Calculated properties

The Li_Cd defect in MgCd2Te3 (Cc, monoclinic) (Wyck. 4a, frac. coords. 0.0 0.42 0.0, most defect-favoring growth limit) was studied in r²SCAN+rVV10 with HSE06 band edges, where its formation energy with Fermi level at valence band top (charge +1) equals 1.27 eV, its formation energy with Fermi level at valence band top (charge 0) equals 1.20 eV and its formation energy with Fermi level at valence band top (charge -1) equals 1.30 eV. Within r²SCAN with HSE06 band edges, the Li_Zn defect in 15R-zinc(II) sulfide (Wyck. 3a, frac. coords. 0 0 0, most defect-favoring growth limit) (remark: further charges may be stable) is found to have a formation energy with Fermi level at valence band top (charge +1) of 1.42 eV, a formation energy with Fermi level at valence band top (charge 0) of 1.10 eV and a formation energy with Fermi level at valence band top (charge -1) of 1.52 eV.